Task: estimate the HSE06 result for CaLaCo4Ge4 (P4/mmm).
Answer: calculated energy gap 0.0 eV